formula & system & theory & remark & isotropic ¹⁷⁷Hf hyperfine coupling a [MHz] & axial ¹⁷⁷Hf hyperfine coupling b (A∥ = a + 2b) [MHz] \\
\hline
baddeleyite-type HfO2 & point defect Li_Hf, charge -2, spin 1/2, about C1 symmetry, nucleus: Hf with 7 O at 2.04 to 2.26 Å, 4.76 Å from the atom with the most spin & DD-PBE0 on HSE06 geometries & this charge is never the stable one; the isotropic part lacks core polarization & 0.89 & 0.55 \\